Calculated properties

orthorhombic LaY2RhPd2Al3 (Amm2, #38), uniaxial [001] strain of -3%; r2SCAN meta-GGA; volume per atom 20.2 Å³/atom
tetragonal MgHg2ZnTe4 (P-4m2, #115), uniaxial [001] strain of +1%; HSE06 hybrid DFT; calculated direct gap Eg,dir 1.103 eV; hole effective mass (harmonic mean over directions) 0.188 m_0; ΔE vs. the undeformed cell 0.296 meV per atom; longitudinal stress in uniaxial tension (+) or compression (−) 0.289 GPa
tetragonal Sr2Y2O5 (P4/mmm, #123); GGA-PBEsol; lowest optical phonon frequency at Γ (imaginary shown as negative) -111.8 cm-1; mean clamped-ion dielectric constant 4.149; directionally averaged long-wavelength refractive index 2.037; extraordinary minus ordinary refractive index 0.009
Ta2CuCS2 (P3m1); r2SCAN meta-GGA; second-order elastic constant C33 311.6 GPa; second-order elastic constant C44 66.90 GPa; Poisson's ratio (Hill) 0.296; polycrystalline longitudinal sound velocity 5.391 km/s; transverse wave speed cT in a polycrystalline solid 2.900 km/s; Debye temperature from elastic constants 394.6 K
AuAg (Pm-3m); EAM (force field); E − E(P21/m) 59.49 meV per atom
triclinic C18H16Cl2N4O2Te2 (P-1, #2); rVV10; volume per atom 11.7 Å³/atom
trigonal Pt2ZnSi2 (P-3m1, #164), under 8 GPa; HSEsol; calculated band gap 0.00 eV
AlInB8P6Sb4 (Pm); PET-OMat-S (machine-learned potential); volume per atom 16.5 Å³/atom
orthorhombic Ta3W2Mo3 (Pmmm, #47), (001) in-plane biaxial strain of +1%; r2SCAN meta-GGA; R(589 nm) 54.91 %; refractive index at 589 nm 3.235; imaginary part of the refractive index at 589 nm 3.281; refractive index at 193 nm 1.263; imaginary part of the refractive index at 193 nm 3.295
trigonal ordered Ga0.5Al0.5As (P3m1, #156); r2SCAN meta-GGA; volume per atom 22.8 Å³/atom
FeCo2Ni (I-4m2), +1.6% biaxial strain in the (001) plane; DFT-LDA; magnetic moment per atom 1.53 Bohr magnetons per atom
rhombohedral HfNbSnS6 (R3, #146); r²SCAN+rVV10; bulk modulus K 36 GPa